Simulation summary

Compound, System, Method, Remark, Result
the reaction CH3OH* → CH2OH* + H* on Si-terminated tetragonal MoSi2(112), -, r²SCAN+rVV10//rev-vdW-DF2, the same calculation in rev-vdW-DF2 missed its lab check, transition-state energy relative to the adsorbed reactant 1.79 eV; transition-state energy relative to the gas-phase reactant 0.96 eV
dissociation of adsorbed HCN into CH* and N* on Al-terminated RuAl(100), -, RPBE//rev-vdW-DF2, -, transition-state energy relative to the adsorbed reactant 1.70 eV; transition-state energy relative to the gas-phase reactant 0.90 eV
"cyclopentadienyl dissociation to cyclo[CCHCHCHCH] + H on RhAl(110) (Al/Rh-terminated, all species adsorbed)", -, optB88-vdW//rev-vdW-DF2, the same calculation in rev-vdW-DF2 missed its lab check, transition-state energy relative to the adsorbed reactant 1.00 eV
reaction Ir(acac)3* → Ir(CH3C(O)CC(CH3)O)(acac)2* + H* on Ir(111) precovered with 3.7 NH per nm², "1.61 nm² cell, acac: acetylacetonate", r²SCAN+rVV10//rev-vdW-DF2, "the same calculation in rev-vdW-DF2 missed its lab check on clean surfaces' barriers; the layer rearranges into a higher form than its reference, and a lower one may exist; the search may have missed a lower arrangement of the layer", transition-state energy relative to the adsorbed reactant 0.03 eV
the reaction BCl2* → BCl* + Cl* on W(110), -, RPBE//rev-vdW-DF2, -, transition-state energy relative to the adsorbed reactant 0.05 eV
the reaction Mo((CH3)3CN)2(N(CH3)2)2* → Mo((CH3)3CN)(N(CH3)2)2* + (CH3)3CN* on Mo(110) precovered with 4.6 O per nm², 1.75 nm² cell, RPBE//rev-vdW-DF2, "the reactant is unbound in this method, so this means little", transition-state energy relative to the adsorbed reactant 0.30 eV
the reaction CH3CNC* → CH2CNC* + H* on Rh(111), -, optB88-vdW//rev-vdW-DF2, the same calculation in rev-vdW-DF2 missed its lab check, transition-state energy relative to the adsorbed reactant 0.74 eV
bond cleavage in TaNBr2* yielding TaNBr* + Br* on ε-TaN(10-11) terminated by N atoms, -, optB88-vdW//rev-vdW-DF2, the same calculation in rev-vdW-DF2 missed its lab check, transition-state energy relative to the adsorbed reactant 0.38 eV
elementary step SiH2N(CH3)2* + * → N(CH3)2* + SiH2* on Si-terminated TaSi2(10-12), -, r²SCAN+rVV10//rev-vdW-DF2, "the same calculation in rev-vdW-DF2 missed its lab check; the barrier may be too low, as DFT didn't follow the whole path", transition-state energy relative to the adsorbed reactant 0.58 eV
dissociation of adsorbed SiH3 into SiH2* and H* on Si-terminated Mo3Si(110), -, r²SCAN+rVV10//rev-vdW-DF2, the same calculation in rev-vdW-DF2 missed its lab check; the top lies below the separated reactants or products, transition-state energy relative to the adsorbed reactant 0.12 eV
dissociation of adsorbed CH3C(CH)N into CH2C(CH)N* and H* on Si-terminated CoSi2(111), -, r²SCAN+rVV10//rev-vdW-DF2, the same calculation in rev-vdW-DF2 missed its lab check, transition-state energy relative to the adsorbed reactant 1.18 eV
SiCl2F2* dissociation to SiClF2* + Cl* on the CoSi(100) surface exposing both Co and Si, -, rev-vdW-DF2, "this method missed its lab check; an adsorbed state has a lower form, perhaps behind a barrier; DFT didn't follow the whole path", transition-state energy relative to the adsorbed reactant 0.30 eV
CH3CH2OH* dissociation to CH2CH2OH* + H* at the (0001) surface of cobalt, -, RPBE//rev-vdW-DF2, -, transition-state energy relative to the adsorbed reactant 1.18 eV; transition-state energy relative to the gas-phase reactant 1.24 eV
CH2CCHCCH* dissociation to CHCCHCCH* + H* on the IrAl(110) surface exposing both Al and Ir, -, RPBE//rev-vdW-DF2, -, transition-state energy relative to the adsorbed reactant 0.56 eV; transition-state energy relative to the gas-phase reactant -1.67 eV
dissociation of adsorbed BBB into B2* and B* on Si-terminated NbSi2(10-12), -, rev-vdW-DF2, this method missed its lab check; the surface itself rearranges; the saddle has no imaginary mode on a rigid slab, transition-state energy relative to the adsorbed reactant 0.40 eV
COH* dissociation to CO* + H* at the (10-11) surface of ruthenium, -, rev-vdW-DF2, this method missed its lab check, transition-state energy relative to the adsorbed reactant 0.97 eV